First-principles data

Task: estimate the RPBE//rev-vdW-DF2 result for the reaction SiH2I2* → SiH2I* + I* on Si-terminated PtSi(011) (axes b < a < c) precovered with 4.4 PF3 per nm² (simulation cell of 1.58 nm² in the surface plane) (remark: the layer rearranges into a lower form than its reference; an adsorbed state may be short-lived; the surface itself rearranges; the layer rearranges into a higher form than its reference, and a lower one may exist; the layer has a lower arrangement that the search missed; the search may have missed a lower arrangement of the layer).
Answer: reverse activation barrier from the separately adsorbed products 1.18 eV

Q: What does rev-vdW-DF2 give for the reaction C6H6* → cyclo[CCHCHCHCHCH]* + H* on Ru/Si-terminated CsCl-type RuSi(110) precovered with 14.4 Si per nm² (simulation cell of 0.97 nm² in the surface plane) (remark: this method missed its lab check on clean surfaces' barriers; the surface itself rearranges)?
A: The reverse activation barrier from the separately adsorbed products is 1.40 eV.

Task: estimate the rev-vdW-DF2 result for the reaction Si2H6* → SiH3SiH2* + H* on Ru(0001) precovered with 11.8 F per nm² (1.02 nm² cell) (remark: this method missed its lab check on clean surfaces' barriers; an adsorbed state may be short-lived; the barrier may be too high, as the path starts above the reactants' lowest state; an earlier saddle may be higher).
Answer: reverse activation barrier from the separately adsorbed products 0.85 eV

Q: What does optB88-vdW//rev-vdW-DF2 give for the surface reaction Si2H6(ads) → 2 SiH3(ads) on Mo(110) with 2.3 preadsorbed Cp ligands per nm² (simulation cell of 1.75 nm² in the surface plane) (remark: the same calculation in rev-vdW-DF2 missed its lab check on clean surfaces' barriers; the path may rise further; only an estimate, as no saddle converged)?
A: The reverse activation barrier from the separately adsorbed products is 3.86 eV.

Q: What does RPBE//rev-vdW-DF2 give for SiH2I2* → SiHI2* + H* on CoSi2(111), Si-terminated, 0.7 iPr-DAD nm⁻² precoverage (1.49 nm² cell, iPr-dad: 1,4-diisopropyl-1,4-diazabutadiene) (remark: the saddle is mainly another motion than the bond's breaking)?
A: The reverse activation barrier from the separately adsorbed products is 1.33 eV and the energy of the transition state relative to the gas-phase reactant is 0.63 eV.

Q: What does RPBE//rev-vdW-DF2 give for the reaction SiH3CH3* → CH3* + SiH3* on Si-terminated tetragonal MoSi2(112) precovered with 19.4 Mo per nm² (1.24 nm² cell) (remark: the surface itself rearranges; the layer rearranges into a lower form than its reference; an adsorbed state may be short-lived)?
A: The reverse activation barrier from the separately adsorbed products is 1.70 eV.

Q: What does rev-vdW-DF2 give for SiHI3* → SiHI2* + I* on the Ni-terminated (100) surface of δ-Ni2Si (b < a < c setting) with 2.9 PF3/nm² preadsorbed (simulation cell of 1.05 nm² in the surface plane) (remark: this method missed its lab check on clean surfaces' barriers; the layer rearranges into a higher form than its reference, and a lower one may exist)?
A: The reverse activation barrier from the separately adsorbed products is 1.23 eV and the energy of the transition state relative to the gas-phase reactant is -2.06 eV.

Task: estimate the RPBE//rev-vdW-DF2 result for the elementary step IrH(PF3)4* → Ir(PF3)4* + H* on O-covered Ir(111) with 5.0 preadsorbed O atoms per nm² (simulation cell of 1.61 nm² in the surface plane) (remark: a pose with a barely broken bond is lower; an adsorbed state may be short-lived; the saddle is mainly another motion than the bond's breaking; the top lies below the separated reactants or products).
Answer: reverse activation barrier from the separately adsorbed products -0.50 eV

Task: estimate the RPBE//rev-vdW-DF2 result for SiH4* → SiH3* + H* on O-precovered, Si-terminated tetragonal WSi2(112) (14.5 O/nm²) (simulation cell of 1.24 nm² in the surface plane) (remark: the surface itself rearranges; the layer rearranges into a lower form than its reference; the layer has a lower arrangement that the search missed; the barrier may be too high, as the path starts above the reactants' lowest state; the layer rearranges into a higher form than its reference, and a lower one may exist; may include a further rebuilding of the surface).
Answer: reverse activation barrier from the separately adsorbed products 2.36 eV

Q: What does rev-vdW-DF2 give for Si2H6* + Cl* → SiH3SiH2* + HCl* on Si-terminated Mo3Si(110) with a Cl precoverage of 8.9 per nm² (simulation cell of 1.35 nm² in the surface plane) (remark: this method missed its lab check on clean surfaces' barriers; the layer rearranges into a higher form than its reference, and a lower one may exist; the barrier may be too high, as the path starts above the reactants' lowest state; the surface itself rearranges)?
A: The reverse activation barrier from the separately adsorbed products is 1.18 eV.

Task: estimate the RPBE//rev-vdW-DF2 result for SiH3Cl* → SiH2Cl* + H* on Si-terminated IrSi(011) (b < a < c) with 5.1 F nm⁻² preadsorbed (simulation cell of 1.57 nm² in the surface plane).
Answer: reverse activation barrier from the separately adsorbed products 1.05 eV

Task: estimate the optB88-vdW//rev-vdW-DF2 result for the surface reaction SiH2Cl2(a) → SiHCl2(a) + H(a) on the Si termination of NbSi2(10-12) in the presence of 13.7 preadsorbed Si atoms per nm² (simulation cell of 1.53 nm² in the surface plane) (remark: the same calculation in rev-vdW-DF2 missed its lab check on clean surfaces' barriers; the surface itself rearranges; the layer has a lower arrangement that the search missed).
Answer: reverse activation barrier from the separately adsorbed products 1.67 eV